DFT results

Li2BaCd2Ge2 (space group R-3m) by HSE06+SOC → intrinsic S_aa(300 K) -6 μV/K, intrinsic S_aa(600 K) -5 μV/K, intrinsic S_aa(900 K) 1 μV/K
Ca3Cu2Zn2As4 (space group P-3m1) by HSE06+SOC → intrinsic Seebeck coefficient along the c axis at 300 K 219 μV/K
Ag3VSe2S2 (space group Cmm2) by HSE06+SOC (remark: The electrons are so heavy that they may hop rather than move in bands, which the calculation assumes) → intrinsic S_aa(900 K) 790 μV/K, Seebeck coefficient along b at zero doping and T = 900 K 812 μV/K, intrinsic Seebeck coefficient along the c axis at 900 K 797 μV/K
Ca4GeSi (space group R-3m) by HSE06+SOC → intrinsic Seebeck coefficient at 600 K -658 μV/K, intrinsic Seebeck coefficient at 900 K -445 μV/K
Bi3In5S12 (space group C2/m) by r2SCAN+SOC → undoped Seebeck coefficient along the second-best conducting direction at 900 K -61 μV/K
Cu2HgGeTe2S2 (space group Fmm2) by HSE06+SOC → intrinsic Seebeck coefficient along the c axis at 300 K -280 μV/K, intrinsic Seebeck coefficient along the c axis at 600 K -206 μV/K, intrinsic Seebeck coefficient along the c axis at 900 K -185 μV/K
SrYAgTe2Se (space group Cmcm) by HSE06+SOC → intrinsic Seebeck coefficient at 600 K 13 μV/K
Cu2MgSnSe4 (space group P-42m) by HSE06+SOC → intrinsic S_aa(300 K) -396 μV/K, intrinsic S_aa(600 K) -206 μV/K, intrinsic S_aa(900 K) -141 μV/K, intrinsic Seebeck coefficient along the c axis at 300 K -373 μV/K, intrinsic Seebeck coefficient along the c axis at 600 K -203 μV/K, intrinsic Seebeck coefficient along the c axis at 900 K -152 μV/K
SrCuScTe2S (space group Cmcm) by r2SCAN+SOC (remark: The undoped crystal's own electrons and holes change the coefficient by 10 μV/K or more up to 10¹⁸ per cm³ at 600 K and up to 10¹⁹ at 900 K, and the second set's often at heavier doping and lower temperature too. Those values hang on the gap, and on giving electrons and holes the same relaxation time. r2SCAN usually makes a gap too narrow. HSE06 gives these bands a gap of 0.90 eV) → intrinsic S_aa(900 K) 7 μV/K
BaLaAuSe2S (space group Cmcm) by HSE06+SOC → intrinsic Seebeck coefficient at 900 K -226 μV/K
tetradymite (Bi2Te2S) (space group R-3m) by r2SCAN+SOC (remark: The undoped crystal's own electrons and holes change the coefficient by 10 μV/K or more up to 10¹⁸ per cm³ at 300 K, up to 10¹⁹ at 600 K and up to 10²⁰ at 900 K, and the second set's often at heavier doping and lower temperature too. Those values, of which some even have their sign reversed, hang on the gap, and on giving electrons and holes the same relaxation time. r2SCAN usually makes a gap too narrow. HSE06 gives these bands a gap of 0.18 eV) → intrinsic S_aa(600 K) -81 μV/K, intrinsic S_aa(900 K) -57 μV/K
Sb2Se2S (space group R-3m) by HSE06+SOC → intrinsic Seebeck coefficient at 900 K -2 μV/K
AgPSe3 (space group C2/m) by HSE06+SOC → undoped Seebeck coefficient along the best-conducting direction at 900 K -242 μV/K, undoped Seebeck coefficient along the second-best conducting direction at 900 K -5 μV/K, intrinsic Seebeck coefficient along the least conductive principal axis at 900 K 407 μV/K
BaCuScTe3 (space group Cmcm) by HSE06+SOC → intrinsic S_aa(600 K) 9 μV/K, Seebeck coefficient along b at zero doping and T = 300 K -5 μV/K, Seebeck coefficient along b at zero doping and T = 600 K -15 μV/K, Seebeck coefficient along b at zero doping and T = 900 K 8 μV/K
Ta2NiSe7 (space group C2/m) by r2SCAN+SOC (remark: The undoped crystal's own electrons and holes change the coefficient by 10 μV/K or more up to 10²⁰ per cm³ at 300 K, up to 10²¹ at 600 K and up to 10²¹ at 900 K, and the second set's often at heavier doping and lower temperature too. Those values, of which some even have their sign reversed, hang on the overlap, and on giving electrons and holes the same relaxation time. r2SCAN can close a real gap. HSE06 gives these bands no gap) → intrinsic Seebeck coefficient at 600 K 2 μV/K, intrinsic Seebeck coefficient at 900 K 6 μV/K
K2CdPb (space group Cmcm) by r2SCAN+SOC (remark: The undoped crystal's own electrons and holes change the coefficient by 10 μV/K or more up to 10¹⁸ per cm³ at 300 K, up to 10¹⁹ at 600 K and up to 10²⁰ at 900 K, and the second set's often at heavier doping and lower temperature too. Those values hang on the gap, and on giving electrons and holes the same relaxation time. r2SCAN usually makes a gap too narrow. HSE06 gives these bands a gap of 0.36 eV) → intrinsic S_aa(300 K) 57 μV/K, intrinsic S_aa(600 K) 57 μV/K, intrinsic S_aa(900 K) 78 μV/K, Seebeck coefficient along b at zero doping and T = 300 K 293 μV/K, Seebeck coefficient along b at zero doping and T = 900 K 181 μV/K
stannite CuZn2InSe4 by HSE06+SOC → intrinsic S_aa(900 K) -541 μV/K, intrinsic Seebeck coefficient along the c axis at 900 K -545 μV/K
La2GaN3 (space group C2/c) by r2SCAN+SOC → intrinsic Seebeck coefficient at 900 K -311 μV/K
BaYCuTeSe2 (space group Cmcm) by HSE06+SOC → intrinsic Seebeck coefficient at 600 K 24 μV/K
orthorhombic CuS (space group Cmcm) by HSE06+SOC → intrinsic Seebeck coefficient along the c axis at 600 K 7 μV/K, intrinsic Seebeck coefficient along the c axis at 900 K 13 μV/K
Ba5Sb2OSe (space group P4/mmm) by HSE06+SOC → intrinsic Seebeck coefficient at 600 K -23 μV/K, intrinsic Seebeck coefficient at 900 K -38 μV/K
CuPS3 (space group P42/mnm) by r2SCAN+SOC (remark: The undoped crystal's own electrons and holes change the coefficient by 10 μV/K or more up to 10¹⁸ per cm³ at 900 K, and the second set's often at heavier doping and lower temperature too. Those values hang on the gap, and on giving electrons and holes the same relaxation time. r2SCAN usually makes a gap too narrow) → intrinsic Seebeck coefficient at 600 K 269 μV/K
Sr3In2P4 (space group Pnnm) by HSE06+SOC → intrinsic Seebeck coefficient at 600 K -475 μV/K
beta-GaS (space group P63/mmc) by r2SCAN+SOC → intrinsic Seebeck coefficient at 900 K -105 μV/K